First-principles data

According to DFT (PBE), PdCo₆AgIn₄ in Pmm2, No. 25 has a volume of 17.2 Å³/atom.